{"compound": "PtSi4P4", "space_group": "P1", "method": "r2SCAN+rVV10", "remark": "doubtful: it includes the strain energy of another functional's geometry", "formation energy [eV/atom]": -0.30}